Calculated properties

The reaction MoOCl4 → MoOCl3* + Cl* (opening one of the surface's Si-O bonds) on noncrystalline SiO2 with a surface Si-CH3 concentration of 4.1 per nm² (1.45 nm² cell) was studied in optB88-vdW//r2SCAN+rVV10 (remark: r2SCAN+rVV10 missed its lab check on barriers; a higher saddle may lie on the way; may include the release of crowding strain; one patch of a glass that a learned potential made; the slab may have a lower form), where its Ea from the adsorbed state equals 1.42 eV and its transition-state energy relative to the separated reactants equals 0.59 eV.
Within RPBE//rev-vdW-DF2, the elementary step Ti(NH3)F2* → Ti(NH3)F* + F* at the N/Ti-terminated (100) surface of TiN (remark: this method puts whole depositions too far uphill) is found to have a reaction energy E_rxn, non-interacting separate adsorbates of 1.31 eV.